DFT results

Q: What does DFT-r2SCAN give for recoil-free γ-ray resonance absorption by tin-119 in Sr$_{2}$Pd$_{4}$SnSb$_{3}$ (space group P$\bar{4}$m2, No. 115)?
A: The tin isomer shift referenced to SnO$_{2}$ or CaSnO$_{3}$ is 2.07 mm/s, the ΔE$_{Q}$(Sn) is 1.40 mm/s, the V$_{zz}$(Sn) is -16.9 ×10²¹ V/m² and the electric field gradient asymmetry η at the tin nucleus is 0.00.

Q: What does r2SCAN+rVV10 give for recoil-free γ-ray resonance absorption by tin-119 in K$_{2}$Hg$_{3}$Sn$_{2}$S$_{8}$ (space group Aea2, No. 41)?
A: The tin isomer shift referenced to SnO$_{2}$ or CaSnO$_{3}$ is 1.33 mm/s, the ΔE$_{Q}$(Sn) is 0.49 mm/s, the V$_{zz}$(Sn) is -5.32 ×10²¹ V/m² and the electric field gradient asymmetry η at the tin nucleus is 0.87.

Task: estimate the DFT-r2SCAN result for recoil-free γ-ray resonance absorption by tin-119 in Ag$_{2}$InSn (space group P4/mmm, No. 123).
Answer: tin isomer shift referenced to SnO$_{2}$ or CaSnO$_{3}$ 2.48 mm/s and ΔE$_{Q}$(Sn) 0.03 mm/s

Task: estimate the DFT-r2SCAN result for recoil-free γ-ray resonance absorption by tin-119 in Ti$_{5}$NbSn$_{2}$ (space group I4/mmm, No. 139).
Answer: tin isomer shift referenced to SnO$_{2}$ or CaSnO$_{3}$ 1.69 mm/s, ΔE$_{Q}$(Sn) 0.85 mm/s, V$_{zz}$(Sn) -10.3 ×10²¹ V/m² and electric field gradient asymmetry η at the tin nucleus 0.07

Task: estimate the r2SCAN+rVV10 result for recoil-free γ-ray resonance absorption by tin-119 in RbLiSnTe$_{2}$ (space group C2/m, No. 12).
Answer: tin isomer shift referenced to SnO$_{2}$ or CaSnO$_{3}$ 2.97 mm/s, ΔE$_{Q}$(Sn) 0.71 mm/s, V$_{zz}$(Sn) -8.22 ×10²¹ V/m² and electric field gradient asymmetry η at the tin nucleus 0.54

Task: estimate the r2SCAN+rVV10 result for the 119Sn Mössbauer spectrum of La4SnSbS2 (space group P2/m).
Answer: tin isomer shift referenced to SnO$_{2}$ or CaSnO$_{3}$ 2.01 mm/s and ΔE$_{Q}$(Sn) 0.02 mm/s

Q: What does r2SCAN+rVV10 give for recoil-free γ-ray resonance absorption by tin-119 in AgAuSnSe$_{4}$ (space group Imma, No. 74)?
A: The tin isomer shift referenced to SnO$_{2}$ or CaSnO$_{3}$ is 1.62 mm/s, the ΔE$_{Q}$(Sn) is 0.86 mm/s, the V$_{zz}$(Sn) is -10.3 ×10²¹ V/m² and the electric field gradient asymmetry η at the tin nucleus is 0.23.

Task: estimate the DFT-r2SCAN result for recoil-free γ-ray resonance absorption by tin-119 in Nb$_{14}$RhSn (space group Cmmm, No. 65).
Answer: tin isomer shift referenced to SnO$_{2}$ or CaSnO$_{3}$ 1.54 mm/s, ΔE$_{Q}$(Sn) 0.35 mm/s, V$_{zz}$(Sn) -3.82 ×10²¹ V/m² and electric field gradient asymmetry η at the tin nucleus 0.81